First-principles data

C2BiO3 in No. 12, neutral O-site vacancy (5-fold site), 36-atom host supercell, chemical potentials taken from the elemental phases by HSE06+D3(BJ) (remark: doubtful: it includes the strain energy of another functional's geometry) → energy of formation 3.75 eV
HfTi3Al2C2 in P3m1, neutral C interstitial, 32-atom cell, from the pure elements by HSE06 (remark: doubtful: it includes the strain energy of another functional's geometry) → energy of formation 1.38 eV
Sc4Pd2AuAg in No. 166, neutral Sc-on-Ag antisite, 32-atom host supercell, chemical potentials taken from the elemental phases by r²SCAN → energy of formation 1.16 eV
FrNiBr3 in No. 194, neutral Fr-site vacancy, 30-atom host supercell, chemical potentials taken from the elemental phases by r²SCAN → energy of formation 4.85 eV
RaMn2Bi2 in No. 139, neutral Bi-site vacancy, 25-atom host supercell, chemical potentials taken from the elemental phases by PBEsol → energy of formation 2.36 eV
In2Al3N5 in No. 160, neutral N-site vacancy (site 4 of 5), 40-atom host supercell, chemical potentials taken from the elemental phases by LDA (remark: doubtful: it includes the strain energy of another functional's geometry) → energy of formation 4.98 eV
Sc4Sb2PS in No. 10, neutral Sc-on-Sb antisite (site 1 of 2), 32-atom host supercell, chemical potentials taken from the elemental phases by LDA (remark: doubtful: it includes the strain energy of another functional's geometry) → energy of formation 3.55 eV
Ge4STe3 in No. 8, neutral O interstitial, 32-atom host supercell, chemical potentials taken from the elemental phases by PBEsol → energy of formation -0.67 eV
SrNbO3 in No. 140, neutral Sr-site vacancy, 40-atom host supercell, chemical potentials taken from the elemental phases by AM05 (remark: doubtful: it includes the strain energy of another functional's geometry) → energy of formation 1.88 eV
Y6ZrO12 in No. 148, neutral Y-site vacancy, 38-atom host supercell, chemical potentials taken from the elemental phases by HSE06 (remark: doubtful: it includes the strain energy of another functional's geometry) → energy of formation 11.61 eV
WMoIrAg in No. 25, neutral Mo-on-W antisite (next to 6 Ag, 2 Ir and 4 W), 32-atom host supercell, chemical potentials taken from the elemental phases by r²SCAN → energy of formation -0.31 eV
NaTi2O4 in No. 227, neutral Ti-site vacancy, 28-atom host supercell, chemical potentials taken from the elemental phases by PET-OMat-S (machine-learned potential) → energy of formation 2.88 eV